Simulation summary

| compound | system | method | remark | result |
|---|---|---|---|---|
| As on Ga's site with added H near the interface of Al2O3 on cation-terminated In0.5Ga0.5As(001) | 9.3 Å into the In0.5Ga0.5As from interface 2, the lower cation-terminated (001) face of In0.5Ga0.5As against Al2O3 | HISS | one site in one model; a metastable level in HSE06; the same calculation in HSE06 missed its lab check | transition level above valence band of In0.5Ga0.5As (0/-1) 0.83 eV |
| Ga substituting for As near the pseudomorphic In₀.₅Ga₀.₅As/InP(001) interface | 1.0 Å into the In0.5Ga0.5As from interface 1, at a site bonded to 1 Ga + 3 In | r²SCAN | one site in one model; one charge is only metastable; the same calculation in HSE06 missed its lab check | transition level above valence band of In0.5Ga0.5As (-1/-2) 0.67 eV |